DFT results

Pt$_{4}$NiAlCo$_{4}$ (Cmmm); PBEsol (remark: doubtful: the cell and its end members may not have kept one structure); ΔE$_{mix}$ vs. Cmmm Pt$_{4}$NiAl$_{5}$ and Cmmm Pt$_{4}$NiCo$_{5}$: -17.06 meV per atom